Crystal, Space group, Case, Functional, Result
tetragonal ZnBeS2, P-4m2, -, DD-r²SCANH with spin-orbit coupling, calculated band gap 4.63 eV
tetragonal LiZnTiVN4, I-4, -, r2SCAN, atomic volume 11.5 Å3/atom
cubic Li3Hg, Pm-3m, (110) slab, r2SCAN, surface energy σ 0.50 J/m2
tetragonal AgGa3As2S2, P-4m2, -, HSE06, calculated band gap 1.18 eV
trigonal Pt2TiO6, P-31m, (0001) slab, r²SCAN+U, surface energy σ 1.00 J/m2
orthorhombic TaOsP, Pnma, -, r2SCAN, density ρ 15.70 g cm⁻³; ΔE vs. competing phases 63 meV atom⁻¹; energy of cohesion 7.11 eV/atom; total DOS at the Fermi energy 0.21 per eV per atom
BeZn8As6, P21, -, r²SCANh, net magnetic moment μ 0.00 Bohr magnetons per atom
rhombohedral NaScTi2O6, R3, -, r2SCAN, E_form -3.29 eV/atom
monoclinic Sr3WO6, P2_1/c, -, an optimally tuned hybrid with spin-orbit coupling, calculated band gap 5.25 eV
triclinic Ga3OCl4, P-1, (2-10) slab, r²SCAN+rVV10, surface energy σ 0.15 J/m2
tetragonal Na7SrMgPd, P4mm, -, r2SCAN, B0 12 GPa
hexagonal CeFeCoNi3, P-6m2, -, r2SCAN, atomic volume 13.8 Å3/atom